1. PtRhFeV (Pmmm), P = 6 GPa: PBEsol+DMFT largest lasting moment of a d shell in the paramagnet 1.101 μB, largest instantaneous moment of a d shell 2.107 μB, mass enhancement of the quasiparticles 1.959
2. Ag₂CuSn₃ (R3̄c): SevenNet-l3i5 (machine-learned potential) elastic constant C11 71.90 GPa, elastic constant C12 74.06 GPa, elastic constant C13 52.76 GPa, elastic constant C33 106.0 GPa, elastic constant C44 23.04 GPa
3. CuCo₃TiTa (R3m): SOGGA11 calculated band gap 0.00 eV
4. Sc4PdPt2Ga (R-3m): r2SCAN meta-GGA volume 18.0 Å³ per atom
5. Mg₂SnF₆ (P6̄2m), uniaxial strain ε = -1% along [0001]: DFT (PBEsol) volume 13.5 Å³ per atom
6. Bi₄SnS₇ (Cm), uniaxial strain ε = -3% along [100]: TASK calculated smallest direct gap 1.051 eV
7. TlAg₂CsSe₂ (P3̄m1): PET-OMat-S (machine-learned potential) shear modulus (Hill average) 13.57 GPa, Young's modulus (Hill average) 35.27 GPa, elastic constant C11 63.56 GPa, elastic constant C12 32.04 GPa, elastic constant C13 16.58 GPa, elastic constant C33 31.31 GPa
8. RuPdF₆ (P3): optPBE-vdW (remark: doubtful: a missing or small moment may come from starting with too little spin, or none) magnetic moment 0.18 μB per atom
9. NbSeSH (R3m), uniaxial strain ε = -1.5% along [112̄0]: r2SCAN meta-GGA hole mass (harmonic mean over directions) 0.746 m_e
10. Ba₃SiSe (Imma): MACE-MPA-0+D3(BJ) (machine-learned potential) (remark: without LO-TO splitting) highest zone-center phonon 222 cm⁻¹
11. Ga₂ZnPo₄ (Ama2): PBEsol+D3 (remark: doubtful: it includes the strain energy of another functional's geometry) energy relative to the I-4 order 16.22 meV/atom
12. PbCdF4 (C2/m), on the lattice of PbCuF4: HSE06 hybrid DFT calculated band gap 4.16 eV
13. alpha-trilithium nitride, ε_biax = -1% in the (0001) plane: HSE06 hybrid DFT calculated band gap 2.03 eV; vs experimental value: unstrained Li3N (P6/mmm): band gap = 2.2 eV (300 K)
14. Sn₆AgNi (R3̄): DFT (PBEsol) calculated band gap 0.00 eV
15. Lu₂NiS₄ (Fd3̄m): PET-OMat-S (machine-learned potential) (remark: not the ground state) formation energy -1.43 eV per atom
16. Li₂TeBr₆ (R3̄): rev-vdW-DF2 elastic constant C13 6.76 GPa, elastic constant C33 21.94 GPa, elastic constant C44 5.77 GPa, Poisson's ratio (Hill average) 0.254
17. PdNbSi (Pnma), ε_biax = -1% in the (001) plane: r2SCAN meta-GGA density of states within about 0.4 eV of the Fermi level 0.528 states/eV per atom, energy relative to the unstrained cell 3.102 meV/atom, mean in-plane stress, positive in tension -3.339 GPa
18. Ni₆PtSn (P4/mmm): rSCAN calculated band gap 0.00 eV
19. Sn3Sb2Se6 (P-31m): rev-vdW-DF2 (remark: doubtful: it includes the strain energy of another functional's geometry) formation energy -0.32 eV per atom
20. Ni₆Rh₃V₂Ta (C2/m), ε_biax = +1.5% in the (100) plane: HISS density of states within about 0.4 eV of the Fermi level 0.394 states/eV per atom
21. Ge₃S₂Te₄ (P3m1), +1% biaxial strain in (0001), no Poisson relaxation: r2SCAN+rVV10 density of states within about 0.2 eV of the Fermi level 0.587 states/eV per atom, energy relative to the unstrained cell 1.536 meV/atom, mean in-plane stress, positive in tension 1.030 GPa
22. Ca3SnF2 (Cmcm), at 1 GPa: DFT (PBEsol) volume 21.9 Å³ per atom
23. V₂MgP₂O₁₀ (C2/m), uniaxial strain ε = +1% along [010]: HSE06 hybrid DFT volume 11.7 Å³ per atom
24. Sn₂CuNi₈Bi (P3m1): PET-OMat-S (machine-learned potential) elastic constant C11 224.1 GPa, elastic constant C12 125.8 GPa, elastic constant C13 101.5 GPa, elastic constant C33 228.2 GPa, elastic constant C44 21.01 GPa
25. C₁₆H₄Br₄N₄ (P1̄), +3.6% biaxial strain in (100), no Poisson relaxation: vdW-DF2 hole mass (harmonic mean over directions) 2.179 m_e
26. C₆H₉N₃S₂ (P2₁), ε_biax = -1.2% in the (001) plane: rVV10 (remark: doubtful) hole mass (harmonic mean over directions) 3.595 m_e
27. ordered BiTa₀.₅Nb₀.₅O₄ (P2/c): DFT (PBEsol) hole mass (harmonic mean over directions) 0.687 m_e
28. AuPtO₂ (P2/m): r2SCAN+rVV10 density of states within about 0.2 eV of the Fermi level 0.349 states/eV per atom
29. MgC₄O₄ (I4₁/amd): r2SCAN meta-GGA hole mass (harmonic mean over directions) 3.150 m_e
30. Zn₂CdSTe₂ (C222), +2% biaxial strain in (001), no Poisson relaxation: MS-B86bl density of states within about 0.2 eV of the Fermi level 0.011 states/eV per atom
31. W₃NbS₄Se₄ (P6̄m2), ε_biax = -3% in the (0001) plane: TM density of states within about 0.4 eV of the Fermi level 0.268 states/eV per atom
32. Sn₂ZnRh₄Fe (P4/mmm): rVV10 (remark: not the ground state) calculated band gap 0.00 eV